Si-doped InAs (F-43m, 2.8×10²⁰ cm⁻³, 1.56% of As sites substituted), neutral dopants in a periodic supercell, lattice constants fixed at the undoped r2SCAN+rVV10 values, without SOC by TASK on r²SCAN geometries (remark: the same calculation in HSE06 missed its lab check) => calculated change in Eg with doping (host-like valence edge to host-like conduction edge) -0.013 eV
GaN (P63mc) with Se on 2.08% of the N sites (9.2×10²⁰ cm⁻³), periodic array of neutral dopants, at the undoped r2SCAN lattice, no spin-orbit coupling by LAK on r²SCAN geometries (remark: the same calculation in HSE06 missed its lab check) => calculated change in Eg with doping (host-like valence edge to host-like conduction edge) -0.003 eV
2H-MoS2 (space group P63/mmc) with As replacing 2.08% of the S atoms (7.7×10²⁰ cm⁻³), layered bulk, neutral dopants in a periodic supercell, undoped r2SCAN+rVV10 lattice parameters, without SOC by HSE06 on r²SCAN+rVV10 geometries (remark: this method missed its lab check) => calculated change in Eg with doping (host-like valence edge to host-like conduction edge) -0.125 eV
cubic In2O3 (space group Ia-3) in which Ga replaces 1.56% of the In atoms (4.8×10²⁰ cm⁻³), periodic supercell, dopant charge state q = 0, site next to 6 O, undoped r2SCAN cell parameters, site point group -3, SOC not included by LAK on r²SCAN geometries (remark: the same calculation in HSE06 missed its lab check; another form is close in energy, and other methods may prefer it) => calculated change in Eg with doping (host-like valence edge to host-like conduction edge) -0.016 eV